Simulation summary

With LDA, we obtain for a sheet of ZrTiBi2Br2 a DOS within ~0.2 eV of EF of 0.637 states/eV per atom and a largest local magnetic moment (spin contribution) of 0.000 Bohr magnetons.
With PBE, we obtain for SbAlPAs in R3m, No. 160 a DOS within ~0.2 eV of EF of 0.078 states/eV per atom.
With LDA, we obtain for WTiSSe₃ in P3m1, No. 156 (-4.5% biaxial strain in the (0001) plane) a DOS within ~0.2 eV of EF of 0.321 states/eV per atom.
With PBE, we obtain for stumpflite (PtSb) a DOS within ~0.2 eV of EF of 0.445 states/eV per atom and an average electron speed at the Fermi level of 7.986 10⁵ m/s.
With PBE, we obtain for TaNbN in Cm, No. 8 a DOS within ~0.2 eV of EF of 0.376 states/eV per atom.
With revPBE, we obtain for SrCaRu₂O₆ in P4/mmm, No. 123 (remark: doubtful) a DOS within ~0.2 eV of EF of 0.450 states/eV per atom and a largest local magnetic moment (spin contribution) of 1.197 Bohr magnetons.
Calculations on Ni₃CuAl₄ in P4/mmm, No. 123 with PBEsol yield a DOS within ~0.2 eV of EF of 0.303 states/eV per atom.
With PBE, we obtain for HfTiSi₄ in Amm2, No. 38 (+2.4% shear strain between [010] and [100]) a DOS within ~0.2 eV of EF of 0.243 states/eV per atom, a strain energy of 3.583 meV per atom and a shear stress of 3.096 GPa.